formula  space group  case  method  calculated band-gap energy [eV]
InBa3S4Cl  No. 140  on the r2SCAN+rVV10 structure  G0W0@r²SCAN, plus r²SCAN's shift by spin-orbit coupling  4.5
Al2MnO4 spinel  -  -  HSE06  4.6